First-principles data

r2SCAN predicts that a neutral Te vacancy (site 1 of 2) in La4AsTe3 (R-3m) (32-atom cell, from the pure elements) has a ΔE_f of 4.43 eV. SCAN+rVV10 gives the (010) surface of Pb3SnS4 (C2/m) (10.4 Å film) (remark: doubtful: it includes the strain energy of another functional's geometry) a surface formation energy of 0.59 J/m². MACE-MPA-0 (machine-learned potential) gives a neutral O vacancy (next to 3 Cd and 1 In) in CuCd6InO8 (P-42m) (32-atom cell, from the pure elements) a ΔE_f of 2.86 eV. PBEsol predicts that the Pt4Fe (10-11) surface (#166) (9.4 Å thick film) has an electron work function of 5.44 eV. PET-OMat-S (machine-learned potential) predicts that a neutral W vacancy (6-fold site) in V8W5 (R-3m) (52-atom cell, V-rich) has a ΔE_f of 2.02 eV. r2SCAN predicts that Bi at the Ir position in Ba2IrGaN (P4/mmm) (sublattice concentration 1/6) has an a-axis lattice constant of 5.852 Å, a c of 3.914 Å, an average distance from the impurity site to the 2 nearest atoms of 2.403 Å and a per-atom volume change ΔV/V_0 of 3.825 %. PBEsol gives the CuNiScMg (110) surface (#216) (4.4 Å thick film) an electron work function of 3.41 eV. SCAN+rVV10 gives a neutral B interstitial in Ba2TiMoO6 (I4/mmm) (30-atom cell, from the pure elements) (remark: doubtful: it includes the strain energy of another functional's geometry) a ΔE_f of 6.75 eV.